{"compound": "Nb3Te2", "space_group": "I4/mmm", "system": "ultrathin sheet, thickness of 2 layers", "method": "HSE06+D3(BJ)", "density of states within about 0.2 eV of the Fermi energy [states/eV per atom]": 0.343}
{"compound": "SrPd4Bi2 (100)", "space_group": "P4_2/mnm", "system": "film thickness 12.3 Å", "method": "PET-OMat-S (machine-learned potential)", "surface energy [J/m²]": 0.54}
{"compound": "ordered Cd0.125Zn0.875O", "space_group": "Amm2", "method": "M05", "theoretical widest DOS gap near the Fermi level EF [eV]": 3.401, "theoretical energy separation between the highest filled and lowest empty states [eV]": 3.401}
{"compound": "Sr2CoAuN", "space_group": "P4/mmm", "system": "Ga dopant on an Au site, substituted fraction x = 1/6", "method": "BEEF-vdW", "density of states within about 0.4 eV of the Fermi energy [states/eV per atom]": 0.484}
{"compound": "Ba2Ag4Ga3Al", "space_group": "C222", "system": "neutral antisite Al on the Ag sublattice (site 1 of 3), cell size N_atoms = 30", "method": "r2SCAN+SOC", "density of states within about 0.4 eV of the Fermi energy [states/eV per atom]": 0.526}
{"compound": "ScZrGe4", "space_group": "Amm2", "system": "(010) surface, 7.6 Å film", "method": "mBEEF", "density of states within about 0.2 eV of the Fermi energy [states/eV per atom]": 0.676}
{"compound": "PdAl5", "space_group": "I4/mcm", "system": "In substituting for Pd, 1 in 8", "method": "r2SCAN", "a-axis lattice constant [Å]": 6.364, "lattice constant c [Å]": 10.14, "⟨d⟩ from the doped site to its 10 NNs [Å]": 2.795, "ΔV/V (per-atom volumes) [%]": 1.908}
{"compound": "KMnF4", "space_group": "P2_1/c", "system": "neutral O interstitial defect, cell size N_atoms = 24", "method": "PBEsol+DMFT", "largest screened d-shell local moment in the paramagnetic phase [μB]": 3.924, "largest instantaneous d-shell moment m_inst [μB]": 3.982}
{"compound": "NiSe", "space_group": "R-3m", "system": "ultrathin sheet, thickness of 4 layers", "method": "r2SCAN+D3(BJ)", "density of states within about 0.2 eV of the Fermi energy [states/eV per atom]": 0.735}
{"compound": "Sr2CoTaO6", "space_group": "Fm-3m", "system": "K dopant on a Sr site, substituted fraction x = 1/8", "method": "PBEsol", "total spin moment ms of the cell [μB]": 1, "maximum spin magnetic moment on a single atom [μB]": 0.193}
{"compound": "Mo4Al3", "space_group": "I4/mmm", "system": "neutral Mo vacancy (next to 5 Al and 9 Mo), 35-atom cell, Al-rich", "method": "HSE06", "remark": "doubtful: it includes the strain energy of another functional's geometry", "E_form [eV]": 1.97}
{"compound": "B11 TiCu", "method": "PBEsol", "a-axis lattice constant [Å]": 3.078, "lattice constant c [Å]": 5.836, "lab value": "a = 3.11, c = 5.89 Å (γ, B11)"}
{"compound": "δ-Cr", "system": "substitutional Ni atom (14-fold site), substituted fraction x = 1/32", "method": "PBEsol", "energy of substitution [eV]": 0.64}
{"compound": "LiMgH3", "space_group": "R-3", "method": "rMGGAC", "remark": "doubtful", "hole effective mass (harmonic mean over directions) [mₑ]": 1.167}
{"compound": "La3RhAl3Ge2 (10-10)", "space_group": "P-62m", "system": "film thickness 6.2 Å", "method": "PBEsol", "theoretical band gap [eV]": 0.00}
{"compound": "MgV4AlC2", "space_group": "P-6m2", "system": "neutral C vacancy, cell size N_atoms = 32", "method": "r2SCAN", "density of states within about 0.4 eV of the Fermi energy [states/eV per atom]": 0.713}